Simulation summary

LDA predicts that KLiS2Sn in C2/m, No. 12 (at 3 GPa) has a calculated band gap of 1.5 eV.
HSE06 predicts that Sr2LuWO6 in C2/m (+6.75% shear strain between [100] and [010]) has a calculated band gap of 0.0 eV.
HISS predicts that VNi2Ga in P4/mmm has a calculated band gap of 0.0 eV.
evGW@r2SCAN predicts that Br4Si in I-42m, No. 121 has a calculated band gap of 8.0 eV.
WC gives V5Al in Cmmm (at 10 GPa) a calculated band gap of 0.0 eV.
HSE06+D3 gives bismuthinite (Bi2S3) in Pnma, No. 62 (+1.2% shear strain between [010] and [100]) (remark: doubtful: the k-points may have missed a band edge, or a crossing of bands) a calculated band gap of 2.1 eV. In experiments on unstrained Bi2S3 (orthorhombic, Pnma), the band gap is 1.3 eV.
HISS gives AgBaBrI2 in C2, No. 5 a calculated band gap of 4.4 eV.
r2SCAN+rVV10 predicts that Al2Ga2TiO8 in C2/m has a calculated band gap of 3.0 eV.
HSE06 gives AcKSe2 in R-3m a calculated band gap of 3.3 eV.
PBEsol predicts that Ca2Cu3 in Immm has a calculated band gap of 0.0 eV.
WC gives AlNbO4 in F-43m a calculated band gap of 5.0 eV.
PBEsol predicts that HgMoN2 in P63mc has a calculated band gap of 0.0 eV.
HSE06 gives Cs2SrMg2S4 in C2/m (-1.6% biaxial strain in the (001) plane) a calculated band gap of 3.8 eV.
optB86b-vdW predicts that Ca2O3Zn in P2_1/m, No. 11 has a calculated band gap of 3.1 eV.
r2SCAN+rVV10 gives MoPd in Pmma a calculated band gap of 0.0 eV.
r2SCAN+rVV10 gives SiTiV in P4/nmm, No. 129 (-2% uniaxial strain along [100]) a calculated band gap of 0.0 eV.
HSE12 predicts that Ni2Te in Cmcm, No. 63 (+1.5% biaxial strain in the (010) plane, other dimensions held) has a calculated band gap of 0.0 eV.
evGW@r2SCAN predicts that Ga3BP4 in R3m (+2% uniaxial strain along [0001], other dimensions held) has a calculated band gap of 1.8 eV.
HSE06 gives C2SiZr in Pmn2_1, No. 31 (on the lattice of TiSiC2) a calculated band gap of 1.1 eV.
sX-LDA predicts that Sr4SnTe5 in I4/mmm has a calculated band gap of 1.1 eV.
HSE06 predicts that SiTi in P6_3/mmc, No. 194 has a calculated band gap of 0.0 eV. Experiment gives SiTi (Pnma) a band gap of 0 eV (metallic, no gap).
sX-LDA predicts that AlB2N2P in I-4m2 (+1.5% uniaxial strain along [110]) has a calculated band gap of 1.7 eV.
MN15 predicts that TiCoCuSn in F-43m has a calculated band gap of 1.6 eV.
evGW0@r2SCAN predicts that Al2Mg3O6 in R3m, No. 160 has a calculated band gap of 6.3 eV.